## the W adatom on Si/W-terminated C11b WSi2(110), ideal cut
r2SCAN + transition-state theory with r2SCAN vibrations results
remark: this method missed its lab check on pure metals' adatoms; its lowest form is W on Si's site plus Si adatom; uses lower magnetic states in which it wasn't relaxed; this ideal face wouldn't be stable in equilibrium
decimal logarithm of the defect diffusivity in cm²/s for surface migration along [-110] at 300 °C: -23.2